Computed values

[mBJ] ZnGeN₂ [I4̄2d]: orientationally averaged effective hole mass (harmonic average) = 0.627 m_e
[DFT (r2SCAN)] sodium beryllium antimonide NaBeSb [P6̄m2]: orientationally averaged effective hole mass (harmonic average) = 0.411 m_e
[DFT-LDA] Cd₂GeO₄ [C2/m]: orientationally averaged effective hole mass (harmonic average) = 1.563 m_e
[WC] K2H2SSe [Pm]: orientationally averaged effective hole mass (harmonic average) = 0.909 m_e
[DFT (r2SCAN)] Sn2Pb3Se6 [C2] (remark: doubtful: the gap is so narrow that the bands may be inverted): orientationally averaged effective hole mass (harmonic average) = 0.405 m_e
[SCAN] lithium beryllium silicide Li₂BeSi [F4̄3m]: orientationally averaged effective hole mass (harmonic average) = 0.124 m_e
[TASK] BaCd3Se4 [P63/mmc] (remark: doubtful): orientationally averaged effective hole mass (harmonic average) = 0.558 m_e
[r²SCAN+rVV10] Na₂Hg₂TeSe [C2/m]: orientationally averaged effective hole mass (harmonic average) = 0.516 m_e, ΔE_mix vs. C2/m NaHgSe and C2/m NaHgTe = 4.732 meV per atom
[DFT (r2SCAN)] Na₂BaSiS₄ [I4̄2m]: orientationally averaged effective hole mass (harmonic average) = 1.292 m_e
[DFT (r2SCAN)] CsSiS3 [P-1] (remark: doubtful): orientationally averaged effective hole mass (harmonic average) = 1.530 m_e
[DFT (r2SCAN)] MgSc2SnN4 [I-42m]: orientationally averaged effective hole mass (harmonic average) = 1.645 m_e
[BEEF-vdW] PbZn3Se3Te [P3m1]: orientationally averaged effective hole mass (harmonic average) = 0.389 m_e, elastic constant C11 = 67.77 GPa, elastic constant C12 = 27.50 GPa, elastic constant C13 = 19.82 GPa, elastic constant C33 = 68.65 GPa